Simulation summary

According to ωB97M-V//ωB97X-D3(BJ), ion-pair production in the gas phase (e + BFCl → BCl⁺ + F⁻ + e) (remark: not checked against measurements) has a reaction threshold energy from thermochemistry at 0 K of 11.90 eV.

At the r2SCAN-D4//ωB97X-D3(BJ) level, the electron-attachment-induced fragmentation of vapor-phase WCl3Br2 into WCl3Br⁻ and neutral Br (remark: not checked against measurements) shows a reaction threshold energy from thermochemistry at 0 K of 0.27 eV.

According to CCSD(T)//ωB97X-D3(BJ), the loss of F⁻ from WFCl3 on gas-phase electron attachment to leave neutral WCl3 (remark: not checked against measurements) has a reaction threshold energy from thermochemistry at 0 K of 1.66 eV.

At the CCSD(T)//ωB97X-D3(BJ) level, the gas-phase dissociative ionization e⁻ + CrO3 → CrO2⁺ + O + 2 e⁻ (remark: not checked against measurements; some of this molecule's thresholds have a large triples correction) shows a reaction threshold energy from thermochemistry at 0 K of 14.26 eV.